First-principles data

r²SCAN molecular dynamics predicts that the recoil ejection of HfBr from the surface of amorphous HfO₂ after 2.5 per nm² O-to-2 Br replacements on the bare surface (collective outward-normal kick to HfBr including bridging ligands, 3 Hf-O, 3 Hf-Br and 1 Br-Hf surface bonds, Hf 1.62 Å below the highest atom, 1.19 nm² cell, 0 K) (remark: not checked against measurements; a learned potential made the glass) has an estimated residual outward kinetic energy of HfBr₄ after escape, for a recoil energy of 20.29 eV of 2.59 eV, an estimated residual outward kinetic energy of HfBr₄ after escape, for a recoil energy of 21.07 eV of 3.98 eV and an estimated residual outward kinetic energy of HfBr₄ after escape, for a recoil energy of 26.15 eV of 9.66 eV.